First-principles data

Calculations on the (121) surface of LaPd5P2 (space group Immm) with r²SCAN yield an E_vac − EF of 4.22 eV.

With r2SCAN+rVV10, we obtain for orthorhombic BaTe2O6 (space group Cmcm, orthorhombic) a ρ of 6.24 g/cc, an energy relative to competing phases of -27 meV/atom and a cohesive energy (E_coh) of 4.45 eV per atom.

Calculations on orthorhombic LiSr2Zn (space group Amm2, orthorhombic) with r²SCAN yield a cell volume per atom of 34.8 Å^3/atom.

With r2SCAN+U, we obtain for Ni5ZrO4(BO3)2 (space group Pnma) a ΔEf of -2.07 eV per atom.

With r2SCAN+U ΔSCF, scaled to measurement, we obtain for wollastonite-1A (CaSiO3) a predicted lowest Ce³⁺ 4f → 5d excitation energy of 3.68 eV.

With r²SCAN, we obtain for cubic Zr6PdZn (space group Pm-3, cubic) a ΔEf of -0.20 eV per atom.

With HSE06, we obtain for triclinic Ca7NbSi2N9 (space group P-1, triclinic) a computed direct band gap of 2.46 eV.

With r²SCAN, we obtain for monoclinic La2BiN (space group P21/m, monoclinic) (spin-restricted) a ρ of 7.46 g/cc and a cohesive energy (E_coh) of 5.23 eV per atom.